First-principles data

Within HSE06 ΔSCF on r2SCAN+rVV10 geometries, a surface Ga atom (bonded to 3 O, and to C of the adsorbate; 1.5 Å below the adsorbate-free surface's top heavy atom) beside reacted GaMe3 (split into C2H6Ga (on O) and CH3 (on Ga)) on bare, unpassivated amorphous InGaZnO4 (coverage 0.86 per nm²) (remark: its lab check passed, but had no case like this; one small patch, and a learned potential made the glass; other products may be lower) is found to have an EB(Ga 2p3/2) − EB(substrate Ga 2p3/2) of -0.75 eV.